Calculated properties

Q: What does MGGAC give for LiNSeTh (space group No. 166) (+2.25% shear deformation between [11-20] and [1-100])?
A: The calculated band gap is 2.26 eV.

Task: estimate the LAK result for AlGa3S2Se4 (space group No. 8).
Answer: calculated band gap 2.58 eV